Simulation summary

When MnTiN2 (space group P2/c, monoclinic) is calculated with r²SCAN, the density is 5.42 g/cm³, the energy above competing phases is 71 meV/atom, the cohesive energy is 5.57 eV/atom and the states at Fermi level is 0.06 per eV per atom.